Calculated properties

O-precovered Ru(0001) (θ = 0.25 ML, hcp hollows, 2×2 structure), RuO4 adsorbed, surface cell area 1.01 nm² / r²SCAN+rVV10 (remark: a lower, reacted state exists) / nearest molecule-to-surface Ru-Ru distance: 2.79 Å